DFT results

1. PdPtSn8 (C222): r2SCAN volume per atom 24 Å^3/atom
2. SbGaSe2Te (Cm): PBE+D3(BJ) volume per atom 25 Å^3/atom
3. NbHf3O8 (C222): SevenNet-l3i5 (machine-learned potential) volume per atom 14 Å^3/atom
4. GeSb2Se2Te2 (R-3m), +1.5% biaxial strain in the (0001) plane: r2SCAN volume per atom 28 Å^3/atom
5. HfOs2 (P63/mmc), +0.75% uniaxial deformation along [11-20]: MACE-MPA-0 (machine-learned potential) volume per atom 17 Å^3/atom
6. CaPbTi2O5S (Amm2): SevenNet-l3i5 (machine-learned potential) volume per atom 15 Å^3/atom
7. In4Ga3P7 (R3m): PBE volume per atom 24 Å^3/atom
8. Sr2TiPbO6 (P4/mmm): SevenNet-l3i5 (machine-learned potential) volume per atom 14 Å^3/atom